First-principles data

When the (0001) surface of DyAgPb [P63mc] (ending in Ag over Pb and, on the other side, ending in Dy over Pb) is calculated with r2SCAN, the average surface energy is 1.27 J m⁻² and the mean tensile surface stress averaged over in-plane directions is -0.2 N/m.
We ran r2SCAN+rVV10 on the (001) Cu₂BeGeTe₄ surface [I4̄, no. 82] (terminated by half a layer of Te over CuGe and, on the other side, terminated by half a layer of Te over CuBe) and found that its average surface energy is 0.85 J m⁻² and its mean tensile surface stress averaged over in-plane directions is 0.4 N/m.
When the (0001) surface of Ba3CaIr2O9 [P-3m1] (ending in Ca over Ba and, on the other side, ending in Ba over 3 O) is calculated with r2SCAN, the average surface energy is 1.29 J m⁻² and the mean tensile surface stress averaged over in-plane directions is 0.6 N/m.
We ran r2SCAN on the (100) Heusler Ni₂HfSn surface (terminated by HfSn over 2 Ni and, on the other side, terminated by 2 Ni over HfSn) and found that its average surface energy is 2.00 J m⁻² and its mean tensile surface stress averaged over in-plane directions is 2.0 N/m.
When a (011̄1)-oriented surface of barium calcium ruthenium oxide (Ba₃CaRu₂O₉) [P3̄m1, no. 164] (terminated by Ba₂O (out of Ba₃O) over O and, on the other side, terminated by Ba (out of Ba₃O) over O) is calculated with r2SCAN, the average surface energy is 1.11 J m⁻², the offset of occupied surface levels above the VB edge is 0.18 eV and the mean tensile surface stress averaged over in-plane directions is 0.5 N/m.
We ran r2SCAN on the (001) surface of Mg9InBi2 [P4/mmm] (ending in 2 Mg over MgIn and, on the other side, ending in MgBi over 2 Mg) and found that its average surface energy is 0.53 J m⁻² and its mean tensile surface stress averaged over in-plane directions is 1.2 N/m.
When a (101̄1)-oriented surface of Pt₂ZrAl intermetallic [P6₃/mmc, no. 194] (terminated by Al over Zr and, on the other side, terminated by Zr over Pt) is calculated with r2SCAN, the average surface energy is 2.12 J m⁻² and the mean tensile surface stress averaged over in-plane directions is 0.5 N/m.
We ran r2SCAN on the (10-11) surface of La2NiPd3Ga2 [P3m1] (ending in half a plane of Ga over La) and found that its average surface energy is 1.27 J m⁻² and its mean tensile surface stress averaged over in-plane directions is 1.0 N/m.
When a (010)-oriented surface of Fe₅Ga intermetallic [Cmmm, no. 65] (terminated by Fe over Fe and Fe and, on the other side, terminated by FeGa over Fe) is calculated with r2SCAN, the average surface energy is 2.03 J m⁻² and the mean tensile surface stress averaged over in-plane directions is 1.9 N/m.
We ran r2SCAN+rVV10 on the (201̄) Cu₂In₂Te₃S surface [C2, no. 5] (terminated by Cu over S and, on the other side, terminated by Te over In, Te and In) and found that its average surface energy is 0.53 J m⁻² and its mean tensile surface stress averaged over in-plane directions is -0.1 N/m.
We ran r2SCAN on the (001) Sc₆Ga₂CO surface [P4/mmm, no. 123] (terminated by Sc₂O over ScGa and, on the other side, terminated by ScGa over Sc₂C) and found that its average surface energy is 1.37 J m⁻² and its mean tensile surface stress averaged over in-plane directions is 1.5 N/m.
When the (20-1) surface of HfTi5C5 [C2/m] (ending in Ti over HfC3 and, on the other side, ending in Ti3C2 over Ti) is calculated with r2SCAN, the average surface energy is 2.01 J m⁻² and the mean tensile surface stress averaged over in-plane directions is 3.1 N/m.
When a (111)-oriented surface of titanium tungsten nitride (Ti₇WN₈) [Fm3̄m, no. 225] (terminated by half a layer of Ti over 4 N) is calculated with r2SCAN, the average surface energy is 2.99 J m⁻² and the mean tensile surface stress averaged over in-plane directions is -0.3 N/m.
When the (100) surface of Ba3Ti4O9 [C2] (ending in BaO over O and, on the other side, ending in O over Ba) is calculated with r2SCAN+U (remark: The ionisation energy lies outside the usual range, so it may be wrong), the average surface energy is 0.77 J m⁻², the offset of occupied surface levels above the VB edge is 0.21 eV and the mean tensile surface stress averaged over in-plane directions is 1.3 N/m.
When a (101̄1)-oriented surface of gold niobium sulfide (AuNbS₂) [P6̄m2, no. 187] (terminated by Au over S and, on the other side, terminated by Nb over S) is calculated with r2SCAN, the average surface energy is 1.27 J m⁻² and the mean tensile surface stress averaged over in-plane directions is 0.7 N/m.
When the (102) Cu₂InBSe₄ surface [I4̄, no. 82] (terminated by Se over Cu₂InBSe₂) is calculated with r2SCAN, the average surface energy is 0.37 J m⁻², the offset of occupied surface levels above the VB edge is 0.13 eV and the mean tensile surface stress averaged over in-plane directions is 0.4 N/m.
When the (001) surface of Ti3AlO [Cmcm] (ending in TiAl over Ti and, on the other side, ending in Ti over O) is calculated with r2SCAN, the average surface energy is 1.93 J m⁻² and the mean tensile surface stress averaged over in-plane directions is 2.9 N/m.
When a (101̄0)-oriented surface of UNiAl intermetallic [P6̄2m, no. 189] (terminated by UNiAl over Al and, on the other side, terminated by Al over Ni) is calculated with r2SCAN, the average surface energy is 1.69 J m⁻² and the mean tensile surface stress averaged over in-plane directions is 1.1 N/m.
We ran r2SCAN on the (110) Cu₂ZnSiSe₂S₂ surface [C2, no. 5] (terminated by half a layer of Se over Cu and, on the other side, terminated by half a layer of Se over Zn) and found that its average surface energy is 0.62 J m⁻², its offset of occupied surface levels above the VB edge is 0.18 eV, its unoccupied surface-state depth (E_c − E_ss) is 0.63 eV and its mean tensile surface stress averaged over in-plane directions is -0.1 N/m.
We ran r2SCAN on the (0001) surface of Zr5CuSn3 [P63/mcm] (ending in Zr2Cu over Zr3Sn3 and, on the other side, ending in Zr3Sn3 over Zr2Cu) and found that its average surface energy is 1.62 J m⁻² and its mean tensile surface stress averaged over in-plane directions is 1.3 N/m.
We ran r2SCAN on a (102̄)-oriented surface of calcium niobium oxide (Ca₃NbO₆) [P2₁/c, no. 14] (terminated by CaO over O and, on the other side, terminated by O over Ca) and found that its average surface energy is 0.61 J m⁻² and its mean tensile surface stress averaged over in-plane directions is 1.3 N/m.
We ran r2SCAN on a (112̄0)-oriented surface of ErRhSn intermetallic [P6̄2m, no. 189] (terminated by Er over 3 Rh and, on the other side, terminated by 2 Er over Sn) and found that its average surface energy is 1.47 J m⁻² and its mean tensile surface stress averaged over in-plane directions is 0.5 N/m.
We ran r2SCAN on the (001) gamma2-CoZn₁₃ surface (terminated by half a layer of Zn over Zn and Zn and, on the other side, terminated by half a layer of Zn over 2 Zn) and found that its average surface energy is 1.10 J m⁻² and its mean tensile surface stress averaged over in-plane directions is 1.2 N/m.
We ran r2SCAN on a (101)-oriented surface of calcium copper fluoride (CaCuF₄) [I4/mcm, no. 140] (terminated by F over Cu and, on the other side, terminated by F over Ca) and found that its average surface energy is 0.72 J m⁻², its unoccupied surface-state depth (E_c − E_ss) is 0.29 eV and its mean tensile surface stress averaged over in-plane directions is 0.1 N/m.